Computed values

HfMoNb2Ge2 (I4mm) by OFR2 => near-Fermi-level density of states (DOS, window half-width ≈ 0.2 eV) 0.643 states/eV per atom
TaNbCN (P63mc) by AM05 => near-Fermi-level density of states (DOS, window half-width ≈ 0.2 eV) 0.306 states/eV per atom
NbW2 (Cmmm, no. 65) by r²SCAN+D3(BJ) => near-Fermi-level density of states (DOS, window half-width ≈ 0.2 eV) 0.413 states/eV per atom
CdNZr3 (Pmmm, no. 47) by GAM => near-Fermi-level density of states (DOS, window half-width ≈ 0.2 eV) 0.622 states/eV per atom
ZrGa2 (P6/mmm) by HISS => near-Fermi-level density of states (DOS, window half-width ≈ 0.2 eV) 0.145 states/eV per atom
CoGaMn2 (F-43m, no. 216), ε_biax = +2.4% in the (111) plane, all other strains zero by LAK => near-Fermi-level density of states (DOS, window half-width ≈ 0.2 eV) 0.739 states/eV per atom, ⟨v_F⟩ 3.092 10⁵ m/s, electron spin polarization in an energy window around E_F -48.72 %, max. atomic spin moment m_s 3.707 μ_B
PTl (I4/m, no. 87), at 1 GPa by DFT (LDA) => near-Fermi-level density of states (DOS, window half-width ≈ 0.2 eV) 0.323 states/eV per atom
Fe4GeSi3Y2 (Amm2, no. 38), under biaxial strain of -2.4% in the (001) plane by DFT (LDA) => near-Fermi-level density of states (DOS, window half-width ≈ 0.2 eV) 0.994 states/eV per atom
BaLaPt2Zn2 (P-3m1) by PBEsol+U (remark: doubtful) => near-Fermi-level density of states (DOS, window half-width ≈ 0.2 eV) 0.571 states/eV per atom
Mo2PtRh (Cmmm, no. 65) by SCAN => near-Fermi-level density of states (DOS, window half-width ≈ 0.2 eV) 0.606 states/eV per atom, ⟨v_F⟩ 5.277 10⁵ m/s
CoHfMoTi (P4mm, no. 99) by DFT-PBEsol => near-Fermi-level density of states (DOS, window half-width ≈ 0.2 eV) 0.953 states/eV per atom, ⟨v_F⟩ 2.898 10⁵ m/s, electron spin polarization in an energy window around E_F -5.68 %, G_H 56.13 GPa, Young's modulus (Voigt–Reuss–Hill average) 152.2 GPa, elastic tensor component C11 244.9 GPa
Sc2TeS (R3m) by DFT-r2SCAN => near-Fermi-level density of states (DOS, window half-width ≈ 0.2 eV) 0.224 states/eV per atom, ⟨v_F⟩ 2.818 10⁵ m/s
Ga2MnRu3 (P-3m1, no. 164) by r²SCAN+SOC => near-Fermi-level density of states (DOS, window half-width ≈ 0.2 eV) 0.618 states/eV per atom, max. atomic spin moment m_s 3.232 μ_B, largest orbital moment magnitude on any atom 0.023 μ_B
MoPd3Ti4 (P4/mmm, no. 123) by DFT-PBEsol => near-Fermi-level density of states (DOS, window half-width ≈ 0.2 eV) 1.177 states/eV per atom, G_H 31.72 GPa, Young's modulus (Voigt–Reuss–Hill average) 89.73 GPa, elastic tensor component C11 212.9 GPa, elastic tensor component C12 169.2 GPa, elastic tensor component C13 144.3 GPa
NSSc2 (P63/mmc, no. 194) by DFT-r2SCAN => near-Fermi-level density of states (DOS, window half-width ≈ 0.2 eV) 0.397 states/eV per atom
Ir2Na (Fd-3m, no. 227), keeping the NaPt2 lattice by WC => near-Fermi-level density of states (DOS, window half-width ≈ 0.2 eV) 1.904 states/eV per atom